Calculated properties

crystal & symmetry & case & theory & remark & result \\
\hline
aqueous conversion of [Ni(NH3)3(OH)(H2O)2]⁺ (octahedral, triplet) to [Ni(NH3)3(OH)]⁺ (square planar, singlet) & - & stoichiometry completed with H₂O(l) & PBE0-D3(BJ)/SMD//B3LYP-D4 with no outer waters & not checked against measurements & standard free energy change ΔG° at 25 °C 22.8 kJ mol⁻¹ \\
AlHBr₂* dissociation to AlHBr* + Br* on the Al₃Sc(111) surface exposing both Al and Sc & - & - & harmonic transition-state theory on r2SCAN+rVV10//rev-vdW-DF2 & the same calculation in rev-vdW-DF2 missed its lab check on barriers; the saddle has no imaginary mode on a rigid slab; the saddle is mainly another motion than the bond's breaking & lg(k_fwd/s⁻¹) at 200 °C 11.1; lg(k_fwd/s⁻¹) at 300 °C 11.2; lg(k_fwd/s⁻¹) at 400 °C 11.3; log10 of the reverse rate constant in s⁻¹ at 300 °C, per site at unit coverages 8.9; log10 γ at 300 °C, γ = reaction probability per gas-surface collision 0.0 \\
acetic acid adsorbed on amorphous Al2O3 with 7.2 F per nm² & - & coverage 0.90 per nm², intact & r2SCAN+rVV10 & one small patch, and a learned potential made the glass; the surface is metastable, as it has a lower form & surface deformation energy 0.61 eV; E(adsorbate in adsorbed geometry) − E(relaxed free adsorbate) 0.28 eV; adsorbate-surface interaction energy E_int at the adsorbed geometry -2.75 eV; non-local dispersion part of the adsorption energy -0.18 eV \\
Ru(CH3)Cl3 adsorbed on Al-terminated RuAl(100) & - & - & rev-vdW-DF2 & - & shortest adsorbate-to-substrate Ru–Al bond distance 2.48 Å; shortest adsorbate-to-substrate C–Al bond distance 2.40 Å; shortest adsorbate-to-substrate Cl–Al bond distance 2.25 Å; length of the Ru–C bond in the adsorbed state 2.10 Å; length of the C–H bond in the adsorbed state 1.11 Å; maximum Ru–Cl bond distance in the adsorbate 2.52 Å \\
monoclinic HfO2 & P21/c & P on Hf's site, net spin 0 μB at charge +1 and 1 μB at charge 0, in a metastable form at charge +1 & DFT-r2SCAN & one charge is never the lowest (negative U); this method missed its lab check & transition level ε(+/0) measured from the VBM 2.27 eV; transition level ε(+/0) measured down from the CBM 2.31 eV \\
the gas-phase dissociative electron attachment e⁻ + AlCl2(NEt2) → AlCl(NEt2)⁻ + Cl & - & - & B2GP-PLYP-D3(BJ)//ωB97X-D3(BJ) & not checked against measurements & minimum energy thermochemically required for the reaction at 0 K 3.39 eV \\
LaF₃(0001) & - & reaction La(C2H5)2* + F* + C2H6(g) → La(C2H5)3* + HF(g) at a top La atom (originally bonded to 9 F), A = 1.33 nm² per surface cell & rev-vdW-DF2//r2SCAN+rVV10 & not checked against measurements; a state may be metastable & reaction energy of the ligand's uptake 4.27 eV \\
cubic CdTe & F4̄3m & lithium replacing cadmium at the intrinsic stacking fault on the (111) plane, defect charge of -1 & PBEsol on r2SCAN geometries & not checked against measurements & dopant segregation energy at the site closest to the fault plane, taken from the side of the polar fault with the lower dopant energy, negative values meaning segregation is favored 0.015 eV; dopant segregation energy at the most favorable site near the fault, taken from the side of the polar fault with the lower dopant energy, negative values meaning segregation is favored 0.004 eV \\
pair of neutral Cu and Sr atoms in vacuum & - & collision treated classically, repulsive wall only, lowest state found, as a function of relative translational energy & scalar-relativistic r2SCAN & not checked against measurements & σ_m at 100 eV 3.84 Å²; σ_m at 300 eV 2.41 Å²; σ_m at 1000 eV 1.37 Å²; σ_m at 3000 eV 0.716 Å² \\
3-atom Rh cluster on clean beta-phase Mo₂N(001) & - & lowest-energy geometry found, no chemical reaction with the support & RPBE & the same calculation in r2SCAN+rVV10 missed its lab check; rests on an intact structure that is metastable against reacting with the surface & average adatom–adatom binding energy per atom of the cluster, isolated-adatom reference (positive = attractive) -0.19 eV; adatom detachment energy (one atom, final state an isolated adatom) 0.22 eV; formation energy per atom relative to the bulk metal 0.58 eV; average binding energy per atom of the supported cluster, free-atom reference (positive = bound) 4.40 eV \\
orthorhombic NiSi & Pnma & Ni excess of 0.2 at.% & PBEsol + transition-state theory with r2SCAN vibrations & the same calculation in r2SCAN missed its lab check on diffusion in compounds; a lower path may exist & -d ln D/d(1/k_BT) at 300 °C, D being the net-transport (not tracer) diffusivity of Ni along a 2.49 eV; base-10 logarithm of the net-transport diffusion coefficient of nickel along [100], as distinct from its tracer value, in cm²/s at 100 °C -35.3; base-10 logarithm of the net-transport diffusion coefficient of nickel along [100], as distinct from its tracer value, in cm²/s at 300 °C -23.5; base-10 logarithm of the net-transport diffusion coefficient of nickel along [100], as distinct from its tracer value, in cm²/s at 400 °C -20.3 \\
aqueous Si-N scission with H₃PO₄ as the etching species (Si(CH₂SiH₃)(OH)₂-NHSiH₃ cluster for SiCN) & - & 3 extra explicit H2O, [etchant] = 1 M, associative pathway & PBE0-D3(BJ)/SMD//B3LYP-D4 & this method missed its lab check & Gibbs free energy of association of the separated reactants into the reactant complex at 25 °C 11.5 kJ mol⁻¹; G(TS1) − G(separated reactants) for Si–O formation at 25 °C 37.0 kJ mol⁻¹; free energy of the adduct intermediate relative to the isolated reactants at 25 °C 16.1 kJ mol⁻¹; ΔG‡(TS2) with respect to the separated reactants for Si–N bond scission at 25 °C 14.0 kJ mol⁻¹; ΔG_PC relative to isolated reactants (T = 25 °C) -42.4 kJ mol⁻¹ \\
reaction [Ga(H₂O)₆]³⁺ + F⁻ ⇌ [GaF(H₂O)₅]²⁺ + H₂O in aqueous solution & - & - & LC-ωPBE-D3(BJ)/SMD//B3LYP-D4 with no outer waters & the same calculation in ωB97M-V/SMD missed its lab check; the method's mean absolute error on like measurements is 8.8 log units & log K for binding at 25 °C 22.6 \\
TiI₄ adsorbed on the clean TiN(100) surface & - & molecular adsorption, coverage 0.86 nm⁻² & vdW-DF2 & - & shortest Ti(adsorbate)-N(surface) bond length 2.00 Å \\
alpha-quartz SiO₂ & P3₂21 & silicon–oxygen divacancy, M_tot = 0 μ_B at q = +2, M_tot = 1 μ_B at q = +1, metastable state at q = +2 & DFT-r2SCAN & a lower electronic state was found; it has rearranged away from the named sites; one charge is never the lowest (negative U); an unsure charge correction; one vibration describes it poorly; less sure for a partly filled level; one charge would lose its carrier to a band; from an extrapolated curve; such values missed their lab check & S_HR in charge state +2, from the geometry of charge state +1 63 \\
cubic Sc2O3 & Ia-3 & Li migration by the interstitial mechanism, path: the lowest for long-range travel, charge +1 & DFT-r2SCAN & a rival form or path lies close; not checked against measurements & migration volume ΔV_m = ∂E_m/∂P 0.1 Å3; biaxial strain sensitivity of the activation energy for migration, (001) plane, tension positive, signed minimum over orientations -8 meV/%; biaxial strain sensitivity of the activation energy for migration, (001) plane, tension positive, signed maximum over orientations 5 meV/%; min. dE_m/dε over orientations (uniaxial stress ∥ [110], tensile ε > 0) -36 meV/%; maximum strain derivative of the migration barrier over orientations, uniaxial stress along [110] (tensile strain positive) 40 meV/% \\
alpha-Ti & P63/mmc & Mg migration by the vacancy mechanism, path: the lowest for long-range travel within one plane, on Ti's site, paired with a vacancy of Ti & RPBE & - & activation energy for migration 0.63 eV \\
amorphous indium-zinc oxide (1:1 In:Zn) & - & Zn atom (bonded to 4 O; 2.69 Å from the defect) at interstitial H (charge -1; as a hydroxyl; nearest metals In at 2.6 Å, Zn at 2.6 Å, In at 2.6 Å, Zn at 2.7 Å and In at 2.9 Å) & LAK on r2SCAN geometries & such values missed their lab check; a learned potential made the glass; it may ionize in a larger cell; metals trap two of the electrons, and in HSE06 such forms are almost never as stable as charge +1 & C_Q (e²qQ/h) of ⁶⁷Zn 24.3 MHz \\
AlN (wurtzite), Mg content 8.33% and Zr content 8.33% of cation sites & - & stress-free, Al₄₀Mg₄Zr₄N₄₈ SQS supercell, one configuration & DFT-PBEsol & - & ε_⊥(0) relative to c at fixed strain 9.15; κ_33 (static, fixed strain) 11.98 \\
gas-phase reaction Ag(hfac)(NCMe) → Ag(hfac) + MeCN & - & NCMe: acetonitrile, hfac: hexafluoroacetylacetonato & PBE0-D3(BJ) & not checked against measurements & reaction enthalpy for bond cleavage at 298 K 99.5 kJ mol⁻¹; reaction entropy ΔS_r (298 K, 1 bar) 121 J/(mol K) \\
niobium atom replacing platinum in a free-standing 1T-PtSe₂ monolayer & - & - & r2SCAN+rVV10 & a lower bound, as the guest's own compounds aren't counted; not checked against measurements & E_form of the neutral defect, Pt-rich, Nb reference: bcc bulk -0.75 eV; E_form of the neutral defect, Se-rich, Nb reference: bcc bulk -1.81 eV \\
gaseous methyltrioxorhenium (ReO3Me) & - & Re atom (bonded to 3 O and C), isolated molecule & PBEsol ΔSCF on r2SCAN+rVV10 geometries & its lab check passed, but lacked some of these elements; its calibration, in a metal, may not carry over; less sure for a transition metal in a compound & rhenium 4f7/2 ionisation energy referred to the vacuum level and calibrated against one measured line 52.36 eV \\
reactant complex for HfCl₄ + Si(OH)(CH₃)(OSiH₃)₂ → Hf(OSi(CH₃)(OSiH₃)₂)Cl₃ + HCl in the gas phase & - & singlet; second reactant: a molecular model of a silanol beside a methyl; surface modeled: a low-k organosilicate & PBE0-D3(BJ)//ωB97X-D3(BJ) & not checked against measurements & relative enthalpy ΔH at 298 K (isolated reactants taken as zero) -83.7 kJ mol⁻¹ \\
the reaction IrCl(CO)3* → Ir(CO)3* + Cl* on Ir(111) & - & - & harmonic transition-state theory on optB88-vdW//rev-vdW-DF2 & the same calculation in rev-vdW-DF2 missed its lab check on barriers; it probably has a faster way to split & lg(k_fwd/s⁻¹) at 200 °C 11.1; lg(k_fwd/s⁻¹) at 300 °C 11.3; lg(k_fwd/s⁻¹) at 400 °C 11.5; log10 of the reverse rate constant in s⁻¹ at 300 °C, per site at unit coverages 9.6; log10 γ at 300 °C, γ = reaction probability per gas-surface collision 0.0 \\